Simulation summary

Ti3HfO8 [P-4m2] was studied in MACE-MPA-0 (machine-learned potential), where its cell volume per atom equals 10.6 Å3/atom.